CaAcGaO4 (space group I4mm); DFT-HSE06; calculated smallest valence-to-conduction band gap at the same k-point 5.144 eV
ordered Cd0.25Hg0.25Zn0.5Se (space group P3m1), shear strain of +6.75% between the [11-20] and [1-100] directions; DD-PBE0; calculated smallest valence-to-conduction band gap at the same k-point 0.810 eV
ordered Cs0.75Rb0.25Br (space group Cmmm), uniaxial [001] strain of +2%; DFT-HSE06; calculated smallest valence-to-conduction band gap at the same k-point 5.407 eV
ScHBrI (space group R3m); HSE12; calculated smallest valence-to-conduction band gap at the same k-point 3.630 eV